First-principles data

Calculations on CsIF(110) (space group I4/mmm, #139) (6.2 Å thick layer) with HSE12 yield a computed smallest direct gap of 3.817 eV. With PBEsol, we obtain for NaIrS2 (space group P-3m1, #164) a computed smallest direct gap of 1.184 eV.